Q: What does Boltzmann equation in the hybrid HSE06 give for AsBBa3O3 (No. 194)?
A: The off-diagonal share of the phonon thermal conductivity at room temperature calculated with HSE06 is 9.93 %, the ratio of κL along the most conductive direction to that along the least conductive at room temperature (Boltzmann transport, HSE06) is 1.32, the LTC in the most thermally resistive direction at room temperature from the phonon Boltzmann equation at the HSE06 level is 1.18 W/m·K, the average frequency-normalised phonon broadening at room temperature at the HSE06 level is 4.4 % and the direction-averaged lattice thermal conductivity κ_lat at room temperature from the HSE06 phonon BTE is 1.43 W/m·K.

Q: What does Boltzmann equation in the hybrid HSE06 give for strontium tellurite (No. 14)?
A: The off-diagonal share of the phonon thermal conductivity at room temperature calculated with HSE06 is 18.85 %, the ratio of κL along the most conductive direction to that along the least conductive at room temperature (Boltzmann transport, HSE06) is 1.51, the LTC in the most thermally resistive direction at room temperature from the phonon Boltzmann equation at the HSE06 level is 1.21 W/m·K, the average frequency-normalised phonon broadening at room temperature at the HSE06 level is 3.9 % and the direction-averaged lattice thermal conductivity κ_lat at room temperature from the HSE06 phonon BTE is 1.58 W/m·K.